First-principles data

Cu3Sn(001) [Pmmn]/P(010) [Cmce] interface | r2SCAN+rVV10 with HSE06 band edges (remark: this method failed a lab check: a barrier's change between two metals on one substrate) | electron barrier 0.24 eV | hole barrier 0.16 eV